Cl/Si(001)-(2×1), reaction GeH4(g) + Cl* → GeH3* + HCl(g) (exchange with a surface group; the two bonds swap partners) at a surface Si atom, surface supercell of 2.36 nm²
functional: transition-state theory on RPBE//r²SCAN+rVV10
remark: not checked against measurements
log10 of the rate of crossing the barrier in s⁻¹ (from the gas at 1 Torr, per free site, 400 °C): -16.5
log10 of the rate of crossing the barrier in s⁻¹ (from the gas at 1 Torr, per free site, 600 °C): -11.9
log10 of the rate of crossing the barrier in s⁻¹ (from the gas at 1 Torr, per free site, 800 °C): -9.0
log10 of the rate of crossing the barrier in s⁻¹ (from the gas at 1 Torr, per free site, 1000 °C): -7.0

hydroxylated (101) surface of α-cristobalite SiO₂, 4.9 OH nm⁻², all single silanols, reaction O-MoCl4* + GeH4 → O-MoHCl3* + GeH3Cl (ligand swap with a co-reactant; following O-H* + MoCl5 → O-MoCl4* + HCl; the grafted Mo is bonded to one O of the surface), surface supercell of 1.63 nm²
functional: transition-state theory on HSE06-D3(BJ)//r²SCAN+rVV10 with a CCSD(T) cluster correction
remark: not checked against measurements
log10 of the rate of crossing the barrier in s⁻¹ (from the gas at 1 Torr, per free site, 100 °C): -6.9
log10 of the rate of crossing the barrier in s⁻¹ (from the gas at 1 Torr, per free site, 200 °C): -5.0
log10 of the rate of crossing the barrier in s⁻¹ (from the gas at 1 Torr, per free site, 300 °C): -3.7
log10 of the rate of crossing the barrier in s⁻¹ (from the gas at 1 Torr, per free site, 400 °C): -2.8
log10 of the rate constant of crossing the barrier in s⁻¹ (from the adsorbed state, 100 °C): 1.3
log10 of the rate constant of crossing the barrier in s⁻¹ (from the adsorbed state, 200 °C): 3.5